First-principles data

A neutral vacancy on the Si sublattice (V$_\text{Si}$) in tetragonal hafnium tantalum silicide HfTa$_2$Si$_2$ (P4/mbm) (40-atom cell) was studied in TM, where its electronic density of states near the Fermi level (within about 0.4 eV) equals 0.325 states/eV per atom.
Within HSE06, a cubic intermetallic Ba$_2$GaSn$_6$(110) slab (Fm-3m) (10.8 Å film) is found to have an electronic density of states near the Fermi level (within about 0.2 eV) of 0.507 states/eV per atom.
Within r2SCAN, triclinic tantalum tungsten carbide Ta$_6$WC$_7$ (P-1) is found to have a cell parameter a of 4.441 Å, a length of lattice vector b of 5.449 Å and a lattice parameter c of 7.039 Å.
Within PBEsol, BaCo6As4 (I4/mmm) is found to have a cell parameter a of 3.772 Å, a lattice parameter c of 23.51 Å, a density of 7.848 g/cm³, a nearest-neighbor distance averaged over all atoms of 2.378 Å and a shortest interatomic distance of 2.278 Å.